DFT results

[r²SCAN] Ag5Au3S4 in P1, (001) surface (remark: may be polar): surface energy γ = 0.43 J m-2
[r²SCAN+U] Ag4Mn3O8 (silver manganese oxide) in R32, No. 155, (01-12) face: surface energy γ = 1.58 J m-2
[r²SCAN] Mo11RhSi24 in P1, (1-10) surface: surface energy γ = 1.68 J m-2
[r²SCAN+rVV10] K2CuCl5 in Pnma, (110) surface: surface energy γ = 0.25 J m-2
[r²SCAN+rVV10] Ag2CdSnSe3S in Cm, (001) surface: surface energy γ = 0.34 J m-2
[r²SCAN] (0001)-oriented intermetallic Y3In surface in P6_3/mmc, No. 194: surface energy γ = 0.99 J m-2
[r²SCAN] (0 3 1)-oriented farringtonite tribasic magnesium phosphate surface in P2_1/c, No. 14: surface energy γ = 0.97 J m-2
[r²SCAN] Ba3AlO5 (barium aluminum oxide) in I4/mcm, No. 140, (1 0 1) face: surface energy γ = 0.58 J m-2
[r²SCAN] Hf4NiGe4 (hafnium nickel germanide) in C2/m, No. 12, (1 0 0) face, spin-restricted: surface energy γ = 1.66 J m-2
[r²SCAN] Hf3Zr6O in Cmc21, (110) surface: surface energy γ = 1.94 J m-2
[r²SCAN] (2 1 0)-oriented MgAl2SiN4 surface in Pmn2_1, No. 31: surface energy γ = 2.34 J m-2
[r²SCAN] (11-22)-oriented intermetallic Mg5NbRh6 surface in P-3m1, No. 164: surface energy γ = 2.00 J m-2
[r²SCAN] (0001)-oriented intermetallic LiIr surface in P-6m2, No. 187, another termination: surface energy γ = 1.85 J m-2
[r²SCAN] (1 0 0)-oriented alpha-strontium cyanamide surface: surface energy γ = 0.44 J m-2
[r²SCAN] Fe5Ir3 in Cmmm, (001) surface: surface energy γ = 2.46 J m-2
[r²SCAN] (2 2 1)-oriented intermetallic HfPd3 surface in Pm-3m, No. 221: surface energy γ = 1.94 J m-2
[r²SCAN+rVV10] AgHg2AlTe4 (silver mercury aluminum telluride) in I-42m, No. 121, (1 0 1) face (remark: perhaps lowered by a distortion): surface energy γ = 0.33 J m-2
[r²SCAN] BaLa4Ag5 in P4/mmm, (110) surface: surface energy γ = 0.76 J m-2
[r²SCAN] (3 1 -2)-oriented intermetallic Ag8In3 surface in C2/m, No. 12: surface energy γ = 0.74 J m-2
[r²SCAN] LuTa3O9 (lutetium tantalum oxide) in P2_1/m, No. 11, (1 0 2) face: surface energy γ = 1.08 J m-2
[r²SCAN] (01-11)-oriented Ba6Ru3O12Cl2 surface in P-3m1, No. 164 (remark: may be polar): surface energy γ = 0.58 J m-2
[r²SCAN] (10-12)-oriented intermetallic BaPt surface in P6_3/mmc, No. 194: surface energy γ = 0.69 J m-2
[r²SCAN+rVV10] KScSe4 (potassium scandium selenide) in P4/nbm, No. 125, (1 1 0) face: surface energy γ = 0.51 J m-2
[r²SCAN] (1 2 1)-oriented perovskite calcium metaplumbate surface: surface energy γ = 1.07 J m-2